Simulation summary

Crystal & System & Theory & Remark & q (stable for all E$_F$ in the 4H-SiC gap) [e] \\
\hline
interstitial O near the interface of SiO$_2$ with the polar 4H-SiC faces, (0001) and (000-1) & 0.3 Å into the 4H-SiC from interface 1, the Si face, (0001), of 4H-SiC against SiO2, bonded to 1 C + 1 Si at charge 0, bonded to 4 Si at charge -2 & TASK & one site in one model; shallow levels aren't counted & 0.00 \\